DFT results

r2SCAN gives the Σ3 (112)[1-10] symmetric tilt CSL boundary in CsCl-type NiAl with Ni substituted by Ag (Ni-site substitution, d = 1.3 Å from the GB plane, GB area per solute 0.80 nm²) (remark: not checked against measurements) an energy of the segregated solute minus that of the solute on a substitutional site in bulk NiAl of -0.35 eV.